First-principles data

| compound | system | method | remark | result |
|---|---|---|---|---|
| freestanding (111)-oriented Hf<sub>0.5</sub>Zr<sub>0.5</sub>O<sub>2</sub> thin film 3 cation layers thick, cut from the ferroelectric orthorhombic Pca2_1 phase | polarization along the c axis, alternating Hf/Zr layers, OH⁻ added to the positive side and H⁺ to the negative side, 1 of each per 45 Å² surface cell | HSE06 on r²SCAN+rVV10 geometries | not checked against measurements; sensitive to the arrangement of H; the k-mesh can miss a band edge | electron affinity E<sub>vac</sub> − E<sub>C</sub> (bulk E<sub>C</sub>, surface with positive bound polarization charge) 2.01 eV; bulk-referenced electron affinity (negative polarization face) 1.56 eV |
| substrate-free TiO<sub>2</sub> film (tetragonal rutile, P42/mnm) with (101) orientation and 6 layers of cations | double-sided adsorption, 1 NH<sub>3</sub> per side per (2×1) cell of 50 Å² | one-shot HSE06 on r²SCAN+rVV10 orbitals and geometries | not checked against measurements; sensitive to the arrangement of H; one-shot gaps come out too wide in this compound; the k-mesh can miss a band edge | depth of the bulk conduction band minimum below the mean vacuum level of the two faces 2.48 eV |